Simulation summary

- wurtzite GaP (P63mc), +0.75% biaxial strain in the (0001) plane: PBEsol hole eff. mass (directional harmonic avg.) 0.253 m_e, elastic strain energy 1.397 meV per atom, average in-plane stress (σ_xx + σ_yy)/2 (tensile > 0) 1.468 GPa [expt.: unstrained GaP (sphalerite, F-43m): hole mass 0.67 m_e]
- Zr₃HfO₈ (Pmmm, orthorhombic): r2SCAN (remark: doubtful) hole eff. mass (directional harmonic avg.) 0.708 m_e